Formula	Symmetry	Method	Result
CuAsO4	C2/c	r²SCAN	mean Bader basin volume (Cu) 10.7 Å³; mean Bader basin volume (As) 7.4 Å³; mean Bader basin volume (O) 15.4 Å³
Ag2Zn4Al3	P3m1	r²SCAN	mean Bader basin volume (Ag) 18.3 Å³; mean Bader basin volume (Zn) 15.9 Å³; mean Bader basin volume (Al) 14.1 Å³
Mn3ClF5	Cmmm	r²SCAN+U	mean Bader basin volume (Mn) 10.5 Å³; mean Bader basin volume (Cl) 25.3 Å³; mean Bader basin volume (F) 14.5 Å³
CsCdInBr4	P21/m	r²SCAN+rVV10	mean Bader basin volume (Cs) 39.5 Å³; mean Bader basin volume (Cd) 19.9 Å³; mean Bader basin volume (In) 31.9 Å³; mean Bader basin volume (Br) 39.3 Å³
CrNiB3	Cmcm	r²SCAN	mean Bader basin volume (Cr) 8.1 Å³; mean Bader basin volume (Ni) 9.2 Å³; mean Bader basin volume (B) 7.3 Å³
TlIn2PaBr8	P2/m	r²SCAN+rVV10	mean Bader basin volume (Tl) 33.1 Å³; mean Bader basin volume (In) 32.9 Å³; mean Bader basin volume (Pa) 19.1 Å³; mean Bader basin volume (Br) 41.2 Å³
Ca3SnBr8	R-3m	r²SCAN+rVV10	mean Bader basin volume (Ca) 13.8 Å³; mean Bader basin volume (Sn) 23.3 Å³; mean Bader basin volume (Br) 40.3 Å³
Ti2Co3Ga2	R-3m	r²SCAN	mean Bader basin volume (Ti) 9.8 Å³; mean Bader basin volume (Co) 14.5 Å³; mean Bader basin volume (Ga) 15.4 Å³
Ca2LaRh	Pnma	r²SCAN	mean Bader basin volume (Ca) 18.9 Å³; mean Bader basin volume (La) 41.7 Å³; mean Bader basin volume (Rh) 46.2 Å³
La4Ga2Sn5	P2/m	r²SCAN	mean Bader basin volume (La) 25.1 Å³; mean Bader basin volume (Ga) 24.4 Å³; mean Bader basin volume (Sn) 33.0 Å³
Sc2Pd4CuSn	R-3m	r²SCAN	mean Bader basin volume (Sc) 10.1 Å³; mean Bader basin volume (Pd) 19.6 Å³; mean Bader basin volume (Cu) 13.6 Å³; mean Bader basin volume (Sn) 18.8 Å³
(C4N4S4Cl2)(PF6)	C2/c	r²SCAN+rVV10	mean Bader basin volume (C) 7.4 Å³; mean Bader basin volume (P) 2.1 Å³; mean Bader basin volume (N) 15.4 Å³; mean Bader basin volume (S) 22.8 Å³; mean Bader basin volume (Cl) 28.4 Å³; mean Bader basin volume (F) 14.2 Å³
ordered Mg0.5Zn0.5Pt	Cmmm	r²SCAN	mean Bader basin volume (Mg) 4.9 Å³; mean Bader basin volume (Pt) 21.6 Å³; mean Bader basin volume (Zn) 10.8 Å³
Ti5SiSb2	I4/mcm	r²SCAN	mean Bader basin volume (Ti) 12.3 Å³; mean Bader basin volume (Si) 20.2 Å³; mean Bader basin volume (Sb) 28.3 Å³
MnCrS4	C2/m	r²SCAN+rVV10	mean Bader basin volume (Mn) 8.9 Å³; mean Bader basin volume (Cr) 9.1 Å³; mean Bader basin volume (S) 21.7 Å³
NASICON-type NaTi2(AsO4)3	-	r²SCAN	mean Bader basin volume (Na) 9.2 Å³; mean Bader basin volume (Ti) 6.8 Å³; mean Bader basin volume (As) 7.8 Å³; mean Bader basin volume (O) 16.7 Å³
V2RuIr	P21/m	r²SCAN	mean Bader basin volume (V) 9.2 Å³; mean Bader basin volume (Ru) 16.8 Å³; mean Bader basin volume (Ir) 19.2 Å³
Sr3Pd	Pnma	r²SCAN	mean Bader basin volume (Sr) 33.7 Å³; mean Bader basin volume (Pd) 56.6 Å³
K2Sb4S7	C2/c	r²SCAN+rVV10	mean Bader basin volume (K) 20.7 Å³; mean Bader basin volume (Sb) 24.6 Å³; mean Bader basin volume (S) 30.0 Å³
C15H12Cl2N2O2	P-1	r²SCAN+rVV10	mean Bader basin volume (C) 9.5 Å³; mean Bader basin volume (H) 6.1 Å³; mean Bader basin volume (O) 15.8 Å³; mean Bader basin volume (N) 13.1 Å³; mean Bader basin volume (Cl) 31.0 Å³
Ti5Ga2As	Amm2	r²SCAN	mean Bader basin volume (Ti) 12.3 Å³; mean Bader basin volume (Ga) 22.0 Å³; mean Bader basin volume (As) 23.2 Å³
Ni8N	Fm-3m	r²SCAN	mean Bader basin volume (Ni) 10.5 Å³; mean Bader basin volume (N) 7.1 Å³
InCr5Se8	C2/m	r²SCAN	mean Bader basin volume (In) 30.6 Å³; mean Bader basin volume (Cr) 10.7 Å³; mean Bader basin volume (Se) 27.4 Å³
KSn2(PO4)3	R-3	r²SCAN	mean Bader basin volume (K) 19.7 Å³; mean Bader basin volume (Sn) 9.5 Å³; mean Bader basin volume (P) 2.7 Å³; mean Bader basin volume (O) 16.0 Å³
Y2Sc3	I4/mmm	r²SCAN	mean Bader basin volume (Y) 29.9 Å³; mean Bader basin volume (Sc) 25.6 Å³
CsRb2Ag2Cl7	I4/mmm	r²SCAN+rVV10	mean Bader basin volume (Cs) 33.8 Å³; mean Bader basin volume (Rb) 28.6 Å³; mean Bader basin volume (Ag) 15.6 Å³; mean Bader basin volume (Cl) 29.8 Å³
LiLuP2S6	C2/c	r²SCAN+rVV10	mean Bader basin volume (Li) 3.9 Å³; mean Bader basin volume (Lu) 13.9 Å³; mean Bader basin volume (P) 10.9 Å³; mean Bader basin volume (S) 30.8 Å³
Ca2Ag5	Ibam	r²SCAN	mean Bader basin volume (Ca) 14.6 Å³; mean Bader basin volume (Ag) 24.6 Å³
Ti4Rh3Pd	Pmma	r²SCAN	mean Bader basin volume (Ti) 9.9 Å³; mean Bader basin volume (Rh) 20.2 Å³; mean Bader basin volume (Pd) 19.5 Å³
NiPd3Ge4	Pm	r²SCAN	mean Bader basin volume (Ni) 12.4 Å³; mean Bader basin volume (Pd) 16.9 Å³; mean Bader basin volume (Ge) 15.2 Å³
NaAgZrCl6	P-31c	r²SCAN+rVV10	mean Bader basin volume (Na) 9.3 Å³; mean Bader basin volume (Ag) 19.4 Å³; mean Bader basin volume (Zr) 11.6 Å³; mean Bader basin volume (Cl) 31.0 Å³
CdInIO6	P-31c	r²SCAN	mean Bader basin volume (Cd) 14.9 Å³; mean Bader basin volume (In) 11.8 Å³; mean Bader basin volume (I) 8.5 Å³; mean Bader basin volume (O) 13.6 Å³